{"compound": "ordered Hf0.5Ti0.5Ir", "space_group": "Pmmm", "system": "superlattice, 3/3 stacking", "method": "DFT (PBEsol)", "cell volume per atom [A^3/atom]": 15.8}
{"compound": "HfZrCdC", "space_group": "Amm2", "system": "superlattice, 1/1 stacking", "method": "r2SCAN meta-GGA", "calculated density [g/cc]": 9.406, "nearest-neighbor distance averaged over all atoms [angstrom]": 2.396, "unit cell dimension a [angstrom]": 4.640, "lattice parameter b [angstrom]": 3.292, "cell length c [angstrom]": 18.22, "mean bond length at the Zr site for 2-fold coordination [angstrom]": 2.274}
{"compound": "ZrS", "space_group": "P63/mmc", "method": "DFT (PBEsol)", "E_f [eV atom⁻¹]": -1.74}
{"compound": "LuScH2Br4", "space_group": "P-6m2", "system": "superlattice, 1/1 stacking", "method": "DFT-LDA", "remark": "doubtful: it includes the strain energy of another functional's geometry", "E_f [eV atom⁻¹]": -1.72}